First-principles data

formula  case  functional  remark  reaction barrier referenced to the separately adsorbed reactants [eV]
adsorbed HI + adsorbed O → adsorbed OH + adsorbed I over Ru(0001)  -  rev-vdW-DF2  this method missed its lab check  0.02
reaction of adsorbed Si2H6 with adsorbed Cl to form adsorbed SiH3SiH2 and adsorbed HCl on the (110) surface of CsCl-structured RuSi terminated by both Ru and Si  -  optB88-vdW//rev-vdW-DF2  the same calculation in rev-vdW-DF2 missed its lab check; an adsorbate has partly split; the top lies below the separated reactants or products  0.75
surface reaction Si2H6(ads) + Br(ads) → SiH3SiH2(ads) + HBr(ads) on Si-terminated C49 TiSi2(021) (a < c < b setting)  -  optB88-vdW//rev-vdW-DF2  the same calculation in rev-vdW-DF2 missed its lab check; probably too high; only an estimate, as no saddle converged  0.72
reaction Rh(acac)(cod)* + O* → Rh(cod)* + CH3C(O)2CHC(CH3)O* on Rh(111)  acac: acetylacetonate, cod: 1,5-cyclooctadiene  rev-vdW-DF2  this method missed its lab check; the saddle is only one stage's, and another may be higher; DFT didn't follow the whole path  1.28
the reaction Ir(C2H4)2(Cp)* + O* → Ir(C2H4)2* + cyclo[CH(O)CHCHCHCH]* on Ir(111)  -  rev-vdW-DF2  this method missed its lab check; only an estimate, as no saddle converged  0.28
reaction of adsorbed Al(CH3) with adsorbed H to form adsorbed Al and adsorbed CH4 on Mo(111)  -  optB88-vdW//rev-vdW-DF2  the same calculation in rev-vdW-DF2 missed its lab check  0.82
elementary step Al(N(CH3)2)2* + TiBr4* → Al(N(CH3)2)2Br* + TiBr3* over Al3Ti(110) with Al termination  -  r2SCAN+rVV10//rev-vdW-DF2  the same calculation in rev-vdW-DF2 missed its lab check; may include the slab's own magnetism; the program warned about an electronic state  0.45
the reaction MoI4* + Si* → MoI3* + SiI* on Si-terminated Mo3Si(110)  -  r2SCAN+rVV10//rev-vdW-DF2  the same calculation in rev-vdW-DF2 missed its lab check; only an estimate, as no saddle converged  0.50